{"compound": "reaction cyclo[CH2CH2CHCHCH]* → CpH* + H* on Si-terminated PtSi(011) (axes b < a < c)", "method": "harmonic transition-state theory on r2SCAN+rVV10//rev-vdW-DF2", "remark": "the same calculation in rev-vdW-DF2 missed its lab check on barriers", "log10 of the forward rate constant in s⁻¹ at 200 °C": 4.0, "log10 of the forward rate constant in s⁻¹ at 300 °C": 5.7, "log10 of the forward rate constant in s⁻¹ at 400 °C": 7.0, "300 °C reverse rate constant per site at unit coverages, log10(k/s⁻¹)": 0.3}
{"compound": "elementary step Ti(C₂H₄)Cl₃* + * → TiCl₃* + C₂H₄* on Al-terminated Al₃Ti(110)", "method": "harmonic transition-state theory on RPBE//rev-vdW-DF2", "log10 of the forward rate constant in s⁻¹ at 200 °C": 7.9, "log10 of the forward rate constant in s⁻¹ at 300 °C": 8.9, "log10 of the forward rate constant in s⁻¹ at 400 °C": 9.6, "300 °C reverse rate constant per site at unit coverages, log10(k/s⁻¹)": 11.8}
{"compound": "C₂H₆(a) → 2 CH₃(a) over Ir(211)", "method": "harmonic transition-state theory on r2SCAN+rVV10//rev-vdW-DF2", "remark": "the same calculation in rev-vdW-DF2 missed its lab check on barriers", "log10 of the forward rate constant in s⁻¹ at 200 °C": -2.6, "log10 of the forward rate constant in s⁻¹ at 300 °C": 0.0, "log10 of the forward rate constant in s⁻¹ at 400 °C": 1.9, "300 °C reverse rate constant per site at unit coverages, log10(k/s⁻¹)": -8.9, "log10 of the reactive sticking coefficient at 300 °C": -9.7}
{"compound": "step H₂O* + Cl* → HCl* + OH* on the Si-terminated (112) facet of the tetragonal phase of MoSi₂", "method": "harmonic transition-state theory on optB88-vdW//rev-vdW-DF2", "remark": "the same calculation in rev-vdW-DF2 missed its lab check on barriers; a lower minimum lies just before the saddle", "log10 k_fwd (s⁻¹ per site, unit coverages) at 200 °C": 10.5, "log10 k_fwd (s⁻¹ per site, unit coverages) at 300 °C": 10.7, "log10 k_fwd (s⁻¹ per site, unit coverages) at 400 °C": 10.8}
{"compound": "Cl-transfer step from adsorbed Al(CH₃)Cl to the Rh(111) surface, Al(CH₃)Cl* → Al(CH₃)* + Cl*", "method": "harmonic transition-state theory on r2SCAN+rVV10//rev-vdW-DF2", "remark": "the same calculation in rev-vdW-DF2 missed its lab check on barriers; the saddle is mainly another motion than the bond's breaking; the slab's lower magnetic state isn't used", "log10 of the forward rate constant in s⁻¹ at 200 °C": 11.0, "log10 of the forward rate constant in s⁻¹ at 300 °C": 11.3, "log10 of the forward rate constant in s⁻¹ at 400 °C": 11.4, "300 °C reverse rate constant per site at unit coverages, log10(k/s⁻¹)": 9.3}
{"compound": "TaNBr₄* dissociation to TaNBr₃* + Br* over ε-TaN(101̄1) with N termination", "method": "harmonic transition-state theory on r2SCAN+rVV10//rev-vdW-DF2", "remark": "the same calculation in rev-vdW-DF2 missed its lab check on barriers", "log10 of the forward rate constant in s⁻¹ at 200 °C": 10.6, "log10 of the forward rate constant in s⁻¹ at 300 °C": 10.9, "log10 of the forward rate constant in s⁻¹ at 400 °C": 11.1, "300 °C reverse rate constant per site at unit coverages, log10(k/s⁻¹)": -1.7}
{"compound": "surface reaction CH₃N(CH₂)NH₂* + O* ⟶ CH₃N(CH)NH₂* + OH* on the W(110) slab", "method": "harmonic transition-state theory on rev-vdW-DF2", "remark": "this method missed its lab check on barriers", "log10 k_fwd (s⁻¹ per site, unit coverages) at 200 °C": 0.2, "log10 k_fwd (s⁻¹ per site, unit coverages) at 300 °C": 2.5, "log10 k_fwd (s⁻¹ per site, unit coverages) at 400 °C": 4.1, "300 °C reverse rate constant per site at unit coverages, log10(k/s⁻¹)": 7.2}
{"compound": "*SiClF → *SiF + *Cl on the Si/Ti-terminated Ti₅Si₃(0001) facet", "method": "harmonic transition-state theory on rev-vdW-DF2", "remark": "this method missed its lab check on barriers; the program warned about an electronic state; the barrier may be too low, as DFT didn't follow the whole path", "log10 of the forward rate constant in s⁻¹ at 200 °C": 8.2, "log10 of the forward rate constant in s⁻¹ at 300 °C": 9.1, "log10 of the forward rate constant in s⁻¹ at 400 °C": 9.7, "300 °C reverse rate constant per site at unit coverages, log10(k/s⁻¹)": 1.1}
{"compound": "the reaction CH3C(C)CHCC* → CH3C(C)CHC* + C* on Ru(0001)", "method": "harmonic transition-state theory on optB88-vdW//rev-vdW-DF2", "remark": "the same calculation in rev-vdW-DF2 missed its lab check on barriers", "log10 of the forward rate constant in s⁻¹ at 200 °C": 1.7, "log10 of the forward rate constant in s⁻¹ at 300 °C": 3.7, "log10 of the forward rate constant in s⁻¹ at 400 °C": 5.1, "300 °C reverse rate constant per site at unit coverages, log10(k/s⁻¹)": -1.1}
{"compound": "elementary step H₂O* + iPr-amd* → OH* + HiPr-amd* over Co(0001)", "system": "HiPr-amd: N,N'-diisopropylacetamidine, iPr-amd: N,N'-diisopropylacetamidinate", "method": "harmonic transition-state theory on rev-vdW-DF2", "remark": "this method missed its lab check on barriers", "log10 k_fwd (s⁻¹ per site, unit coverages) at 200 °C": 8.3, "log10 k_fwd (s⁻¹ per site, unit coverages) at 300 °C": 8.7, "log10 k_fwd (s⁻¹ per site, unit coverages) at 400 °C": 9.0, "300 °C reverse rate constant per site at unit coverages, log10(k/s⁻¹)": 8.4}
{"compound": "surface reaction (CH₃)₃CN* + O* ⟶ CH₃C(CH₂)(CH₃)N* + OH* on the Mo(321) slab", "method": "harmonic transition-state theory on optB88-vdW//rev-vdW-DF2", "remark": "the same calculation in rev-vdW-DF2 missed its lab check on barriers", "log10 k_fwd (s⁻¹ per site, unit coverages) at 200 °C": -1.8, "log10 k_fwd (s⁻¹ per site, unit coverages) at 300 °C": 0.6, "log10 k_fwd (s⁻¹ per site, unit coverages) at 400 °C": 2.3, "300 °C reverse rate constant per site at unit coverages, log10(k/s⁻¹)": 2.2}
{"compound": "surface reaction CH₃C(N)CH₂O* + O* ⟶ CH₃C(N)CHO* + OH* on the Cu(111) slab", "method": "harmonic transition-state theory on optB88-vdW//rev-vdW-DF2", "remark": "the same calculation in rev-vdW-DF2 missed its lab check on barriers", "log10 k_fwd (s⁻¹ per site, unit coverages) at 200 °C": 5.7, "log10 k_fwd (s⁻¹ per site, unit coverages) at 300 °C": 6.9, "log10 k_fwd (s⁻¹ per site, unit coverages) at 400 °C": 7.7, "300 °C reverse rate constant per site at unit coverages, log10(k/s⁻¹)": 2.9}
{"compound": "the reaction OSiO* → SiO* + O* on Si-terminated IrSi(011) (axes b < a < c)", "method": "harmonic transition-state theory on rev-vdW-DF2", "remark": "this method missed its lab check on barriers", "log10 of the forward rate constant in s⁻¹ at 200 °C": -0.2, "log10 of the forward rate constant in s⁻¹ at 300 °C": 2.2, "log10 of the forward rate constant in s⁻¹ at 400 °C": 3.9, "300 °C reverse rate constant per site at unit coverages, log10(k/s⁻¹)": 12.2}
{"compound": "dissociation of adsorbed AlH(CH₃)F into Al(CH₃)F* and H* on Al-terminated RuAl(100)", "method": "harmonic transition-state theory on RPBE//rev-vdW-DF2", "log10 of the forward rate constant in s⁻¹ at 200 °C": 4.1, "log10 of the forward rate constant in s⁻¹ at 300 °C": 5.8, "log10 of the forward rate constant in s⁻¹ at 400 °C": 7.0, "300 °C reverse rate constant per site at unit coverages, log10(k/s⁻¹)": 11.3, "log10 of the reactive sticking coefficient at 300 °C": 0.0}
{"compound": "*Al(C₂H₅)Cl → *Al(C₂H₅) + *Cl on the Al/Co-terminated CoAl(110) facet", "method": "harmonic transition-state theory on optB88-vdW//rev-vdW-DF2", "remark": "the same calculation in rev-vdW-DF2 missed its lab check on barriers", "log10 of the forward rate constant in s⁻¹ at 200 °C": 10.6, "log10 of the forward rate constant in s⁻¹ at 300 °C": 10.9, "log10 of the forward rate constant in s⁻¹ at 400 °C": 11.1, "300 °C reverse rate constant per site at unit coverages, log10(k/s⁻¹)": 9.8}
{"compound": "the reaction Al(CH3)2* + NiCl2* → Al(CH3)2Cl* + NiCl* on Al/Ni-terminated NiAl(110)", "method": "harmonic transition-state theory on rev-vdW-DF2", "remark": "this method missed its lab check on barriers; the saddle is only one stage's, and another may be higher; DFT didn't follow the whole path", "log10 k_fwd (s⁻¹ per site, unit coverages) at 200 °C": 8.1, "log10 k_fwd (s⁻¹ per site, unit coverages) at 300 °C": 8.8, "log10 k_fwd (s⁻¹ per site, unit coverages) at 400 °C": 9.2, "300 °C reverse rate constant per site at unit coverages, log10(k/s⁻¹)": 9.4}
{"compound": "*CH₃CH₂CH₃ → *CH₃CH₂CH₂ + *H on the Al/Ir-terminated IrAl(110) facet", "method": "harmonic transition-state theory on RPBE//rev-vdW-DF2", "remark": "the reactant is unbound in this method, so this means little", "log10 of the forward rate constant in s⁻¹ at 200 °C": 4.5, "log10 of the forward rate constant in s⁻¹ at 300 °C": 5.9, "log10 of the forward rate constant in s⁻¹ at 400 °C": 6.8}
{"compound": "the reaction Si3H8* → SiH3SiHSiH3* + H* on Si-terminated C49-TiSi2(021) (axes a < c < b)", "method": "harmonic transition-state theory on r2SCAN+rVV10//rev-vdW-DF2", "remark": "the same calculation in rev-vdW-DF2 missed its lab check on barriers; an adsorbate has partly split; further bonds break past the saddle", "log10 of the forward rate constant in s⁻¹ at 200 °C": 12.4, "log10 of the forward rate constant in s⁻¹ at 300 °C": 12.4, "log10 of the forward rate constant in s⁻¹ at 400 °C": 12.3}
{"compound": "dissociation of adsorbed CH₂CHCH into CHCHCH* and H* on Si-terminated CoSi₂(111)", "method": "harmonic transition-state theory on r2SCAN+rVV10//rev-vdW-DF2", "remark": "the same calculation in rev-vdW-DF2 missed its lab check on barriers", "log10 of the forward rate constant in s⁻¹ at 200 °C": 9.0, "log10 of the forward rate constant in s⁻¹ at 300 °C": 9.8, "log10 of the forward rate constant in s⁻¹ at 400 °C": 10.3, "300 °C reverse rate constant per site at unit coverages, log10(k/s⁻¹)": 8.8}
{"compound": "BH₂N(C(CH₃)(NCH₃))(CH₃)* → BHN(C(CH₃)(NCH₃))(CH₃)* + H* on the Ni(111) surface", "method": "harmonic transition-state theory on r2SCAN+rVV10//rev-vdW-DF2", "remark": "the same calculation in rev-vdW-DF2 missed its lab check on barriers", "log10 of the forward rate constant in s⁻¹ at 200 °C": 10.5, "log10 of the forward rate constant in s⁻¹ at 300 °C": 11.1, "log10 of the forward rate constant in s⁻¹ at 400 °C": 11.5, "300 °C reverse rate constant per site at unit coverages, log10(k/s⁻¹)": 10.8, "log10 of the reactive sticking coefficient at 300 °C": 0.0}
{"compound": "reaction Al(CH3CH(CH2)CH3)2(hfac)* → Al(CH3CH(CH2)CH3)(hfac)* + CH3CH(CH2)CH3* on Al-terminated θ-CuAl2(001)", "system": "hfac: hexafluoroacetylacetonate", "method": "harmonic transition-state theory on rev-vdW-DF2", "remark": "this method missed its lab check on barriers; further bonds break past the saddle", "log10 of the forward rate constant in s⁻¹ at 200 °C": 7.3, "log10 of the forward rate constant in s⁻¹ at 300 °C": 8.4, "log10 of the forward rate constant in s⁻¹ at 400 °C": 9.1, "300 °C reverse rate constant per site at unit coverages, log10(k/s⁻¹)": 4.0, "log10 of the reactive sticking coefficient at 300 °C": 0.0}
{"compound": "elementary step MoO(NH₃)Cl₄* → MoO(NH₃)Cl₃* + Cl* on β-Mo₂N(001) (Mo/N termination)", "method": "harmonic transition-state theory on RPBE//rev-vdW-DF2", "log10 of the forward rate constant in s⁻¹ at 200 °C": 0.0, "log10 of the forward rate constant in s⁻¹ at 300 °C": 2.1, "log10 of the forward rate constant in s⁻¹ at 400 °C": 3.6, "300 °C reverse rate constant per site at unit coverages, log10(k/s⁻¹)": -17.5}
{"compound": "CH₂OH* dissociation to CHOH* + H* on Si-terminated RhSi(011), a MnP-type structure indexed with b < a < c", "method": "harmonic transition-state theory on r2SCAN+rVV10//rev-vdW-DF2", "remark": "the same calculation in rev-vdW-DF2 missed its lab check on barriers", "log10 of the forward rate constant in s⁻¹ at 200 °C": 4.9, "log10 of the forward rate constant in s⁻¹ at 300 °C": 6.3, "log10 of the forward rate constant in s⁻¹ at 400 °C": 7.2, "300 °C reverse rate constant per site at unit coverages, log10(k/s⁻¹)": 9.4}
{"compound": "reaction Ni(CH2CCH2)* → Ni* + CH2CCH2* on Ni-terminated δ-Ni2Si(100) (axes b < a < c)", "method": "harmonic transition-state theory on optB88-vdW//rev-vdW-DF2", "remark": "the same calculation in rev-vdW-DF2 missed its lab check on barriers", "log10 of the forward rate constant in s⁻¹ at 200 °C": 9.2, "log10 of the forward rate constant in s⁻¹ at 300 °C": 9.8, "log10 of the forward rate constant in s⁻¹ at 400 °C": 10.3, "300 °C reverse rate constant per site at unit coverages, log10(k/s⁻¹)": 10.0}
{"compound": "dissociation of adsorbed SiCl₂I₂ into SiClI₂* and Cl* on Si-terminated NbSi₂(101̄2)", "method": "harmonic transition-state theory on optB88-vdW//rev-vdW-DF2", "remark": "the same calculation in rev-vdW-DF2 missed its lab check on barriers; only an estimate, as no saddle converged", "log10 of the forward rate constant in s⁻¹ at 200 °C": 9.9, "log10 of the forward rate constant in s⁻¹ at 300 °C": 10.3, "log10 of the forward rate constant in s⁻¹ at 400 °C": 10.6, "300 °C reverse rate constant per site at unit coverages, log10(k/s⁻¹)": -1.6, "log10 of the reactive sticking coefficient at 300 °C": -0.8}
{"compound": "*CH₂N → *HCN + *H on the Al/Rh-terminated RhAl(110) facet", "method": "harmonic transition-state theory on rev-vdW-DF2", "remark": "this method missed its lab check on barriers", "log10 of the forward rate constant in s⁻¹ at 200 °C": 3.0, "log10 of the forward rate constant in s⁻¹ at 300 °C": 4.8, "log10 of the forward rate constant in s⁻¹ at 400 °C": 6.1, "300 °C reverse rate constant per site at unit coverages, log10(k/s⁻¹)": 5.0}
{"compound": "the reaction CH2CHC* → CHCHC* + H* on Si-terminated Mo3Si(110)", "method": "harmonic transition-state theory on optB88-vdW//rev-vdW-DF2", "remark": "the same calculation in rev-vdW-DF2 missed its lab check on barriers", "log10 of the forward rate constant in s⁻¹ at 200 °C": 4.9, "log10 of the forward rate constant in s⁻¹ at 300 °C": 6.3, "log10 of the forward rate constant in s⁻¹ at 400 °C": 7.3, "300 °C reverse rate constant per site at unit coverages, log10(k/s⁻¹)": 7.3}
{"compound": "reaction Ru(acac)3* → Ru(CH3C(O)CC(CH3)O)(acac)2* + H* on Ru/Si-terminated CsCl-type RuSi(110)", "system": "acac: acetylacetonate", "method": "harmonic transition-state theory on rev-vdW-DF2", "remark": "this method missed its lab check on barriers; the barrier may be too low, as DFT didn't follow the whole path", "log10 of the forward rate constant in s⁻¹ at 200 °C": 6.3, "log10 of the forward rate constant in s⁻¹ at 300 °C": 7.6, "log10 of the forward rate constant in s⁻¹ at 400 °C": 8.6, "300 °C reverse rate constant per site at unit coverages, log10(k/s⁻¹)": -5.3, "log10 of the reactive sticking coefficient at 300 °C": -4.7}
{"compound": "bond scission in Si₃H₈* to give SiH₃SiH₂* and SiH₃* on NiSi(010) with a mixed Ni–Si termination (axis convention b < a < c)", "method": "harmonic transition-state theory on rev-vdW-DF2", "remark": "this method missed its lab check on barriers; an adsorbate has partly split", "log10 of the forward rate constant in s⁻¹ at 200 °C": 4.9, "log10 of the forward rate constant in s⁻¹ at 300 °C": 6.1, "log10 of the forward rate constant in s⁻¹ at 400 °C": 7.0}
{"compound": "surface step Mo(CO)(ads) → Mo(ads) + CO(ads) on Mo₅Si₃(110) with Si termination", "method": "harmonic transition-state theory on rev-vdW-DF2", "remark": "this method missed its lab check on barriers", "log10 of the forward rate constant in s⁻¹ at 200 °C": -2.1, "log10 of the forward rate constant in s⁻¹ at 300 °C": 0.7, "log10 of the forward rate constant in s⁻¹ at 400 °C": 2.6, "300 °C reverse rate constant per site at unit coverages, log10(k/s⁻¹)": 7.1}
{"compound": "cyclo[CH₂CH₂CH₂CH₂CH₂]* ⟶ cyclo[CH₂CH₂CH₂CH₂CH]* + H* on TaSi₂(101̄2) with Si termination", "method": "harmonic transition-state theory on rev-vdW-DF2", "remark": "this method missed its lab check on barriers; the barrier may be too low, as DFT didn't follow the whole path", "log10 of the forward rate constant in s⁻¹ at 200 °C": 0.3, "log10 of the forward rate constant in s⁻¹ at 300 °C": 2.3, "log10 of the forward rate constant in s⁻¹ at 400 °C": 3.7, "300 °C reverse rate constant per site at unit coverages, log10(k/s⁻¹)": 1.3, "log10 of the reactive sticking coefficient at 300 °C": -9.8}
{"compound": "N(CH₃)₂ + NH₃ → HN(CH₃)₂ + NH₂ reaction with all species adsorbed on Hf/N-terminated HfN(100)", "method": "harmonic transition-state theory on optB88-vdW//rev-vdW-DF2", "remark": "the same calculation in rev-vdW-DF2 missed its lab check on barriers; the program warned about an electronic state; a lower minimum lies just before the saddle", "log10 k_fwd (s⁻¹ per site, unit coverages) at 200 °C": 10.1, "log10 k_fwd (s⁻¹ per site, unit coverages) at 300 °C": 10.2, "log10 k_fwd (s⁻¹ per site, unit coverages) at 400 °C": 10.3}